Computed values

optB86b-vdW run on Ni3PtAg5 (Imm2), spins ferromagnetic finished: theoretical bandgap = 0.00 eV